Simulation summary

- LaPd4Cu (space group P-6m2): r2SCAN CIE 1976 lightness 82, CIELAB red-green coordinate a* -2, color parameter b* 4, CIELAB chroma 4
- Mg3Ga2 (space group R-3c): r2SCAN CIE 1976 lightness 92, CIELAB red-green coordinate a* -3, color parameter b* 0.00, CIELAB chroma 3
- NiPt2Zn8 (space group Immm): r2SCAN CIE 1976 lightness 83, CIELAB red-green coordinate a* 1, color parameter b* 7, CIELAB chroma 7
- HfPd6Au (space group P4/mmm): r2SCAN CIE 1976 lightness 79, CIELAB red-green coordinate a* -2, color parameter b* -5, CIELAB chroma 5
- ordered Ga0.25Al0.75 (space group I4/mmm): r2SCAN CIE 1976 lightness 96, CIELAB red-green coordinate a* 0.00, color parameter b* -1, CIELAB chroma 1
- Sr2InSn2 (space group C2/m): r2SCAN CIE 1976 lightness 77, CIELAB red-green coordinate a* -2, color parameter b* -5, CIELAB chroma 6
- La4RhAl12 (space group Im-3m): r2SCAN CIE 1976 lightness 81, CIELAB red-green coordinate a* -1, color parameter b* 2, CIELAB chroma 2
- Sc3CuAl3Si2 (space group P-62m): r2SCAN CIE 1976 lightness 79, CIELAB red-green coordinate a* 1, color parameter b* 2, CIELAB chroma 2
- Sc3Pd2CuAl3 (space group P-62m): r2SCAN CIE 1976 lightness 81, CIELAB red-green coordinate a* 1, color parameter b* 5, CIELAB chroma 5
- Ca2CuZn3Ge4 (space group P-4m2): r2SCAN CIE 1976 lightness 74, CIELAB red-green coordinate a* 6, color parameter b* -4, CIELAB chroma 8
- Zr2Rh2In3 (space group C2/m): r2SCAN CIE 1976 lightness 75, CIELAB red-green coordinate a* 3, color parameter b* 0.00, CIELAB chroma 3
- MoPtSi (space group Pnma): r2SCAN CIE 1976 lightness 78, CIELAB red-green coordinate a* -1, color parameter b* 6, CIELAB chroma 6